We ran DFT-r2SCAN on RaHfO₃ (radium hafnium oxide) (Pm3̄m) and found that its magnetic moment per atom is 0.0 μ_B/atom.